Computed values

PBEsol + non-self-consistent spin-orbit coupling on rescaled r2SCAN geometries gives a free-standing 0.8 nm diameter [110] nanowire of W (Im-3m) (14 atoms per repeat, 300 K, current along the wire) (remark: not checked against measurements; functionals differ widely on its moments) a σ/σ$_{bulk}$ (same constant τ) of 0.194. PBEsol on rescaled r2SCAN geometries predicts that an unsupported (101) film with a thickness of 0.37 nm, made of CuAl$_{2}$ (I4/mcm) (slab of 6 atomic planes cleaved to leave Al 0.34 Å above the underlying Cu plane on each face, conduction along [010] at 300 K) (remark: not checked against measurements) has a σ/σ$_{bulk}$ (same constant τ) of 0.648. r2SCAN predicts that an isolated [100] wire in vacuum, 2.35 nm in diameter, of Al (Fm$\bar{3}$m) (periodic cell of 109 atoms, current parallel to the wire, at 300 K) (remark: not checked against measurements) has a σ/σ$_{bulk}$ (same constant τ) of 0.498.